Relaxed structures from a DFT study of the gas-phase protolysis VCl4 + (CH3)3CNH2 → V((CH3)3CNH)Cl3 + HCl

They can include metastable forms and fragments. Learned potentials proposed many of the starting structures.

A free molecule (4 C, 3 Cl, 10 H, 1 N and 1 V atoms, doublet), relaxed in ωB97X-D3(BJ):
19
pbc="F F F"
V 1.238 1.99 -0.704
C -0.486 -0.794 1.667
H -0.728 -1.866 1.74
H -1.311 -0.229 2.131
H 0.433 -0.604 2.242
C -0.298 -0.39 0.2
C -1.59 -0.606 -0.6
H -2.422 -0.028 -0.166
H -1.452 -0.286 -1.644
H -1.872 -1.67 -0.592
C 0.855 -1.179 -0.423
H 1.785 -1.037 0.146
H 1.03 -0.875 -1.466
H 0.61 -2.252 -0.424
N 0.012 1.052 0.166
H -0.667 1.608 0.682
Cl 0.769 4.026 -0.195
Cl 0.9 1.659 -2.813
Cl 3.196 1.479 0.053

The reactants' complex (4 C, 4 Cl, 11 H, 1 N and 1 V atoms, doublet), relaxed in ωB97X-D3(BJ):
21
pbc="F F F"
V -2.395 -0.167 -1.12
Cl -1.555 -2.131 -1.382
Cl -2.144 1.212 -2.783
Cl -4.426 -0.749 -1.64
Cl -2.964 0.816 0.726
C 1.581 -0.965 -0.422
H 2.058 -0.495 -1.298
H 0.998 -1.829 -0.765
H 2.382 -1.328 0.24
C 0.707 0.041 0.331
C 1.565 1.227 0.79
H 0.953 1.971 1.326
H 2.357 0.888 1.474
H 2.046 1.724 -0.068
C 0.036 -0.617 1.537
H -0.573 0.104 2.099
H 0.809 -1.014 2.213
H -0.61 -1.45 1.228
N -0.335 0.566 -0.621
H 0.096 0.688 -1.535
H -0.587 1.508 -0.329
